Calculated properties

Zn2SiO4 (amorphous), reaction Zn-O + HF → Zn-F + H-O of one molecule with one Zn-O bond, at one 2.01 Å bond picked for a low transition state, with the attacked Zn bonded to 4 O, and the leaving O to 1 Si and 3 Zn at angles of 106°, 112° and 113° to the bond, in the product by r2SCAN+rVV10 (remark: a learned potential made the glass; other bonds change too; the molecule falls apart with no barrier) -> Bader atomic charge Q of the attacked zinc centre 1.36 e, Bader charge of the leaving oxygen -1.47 e, partial charge (Bader) on the molecule's F -0.77 e, Bader charge on the transferred H atom 0.70 e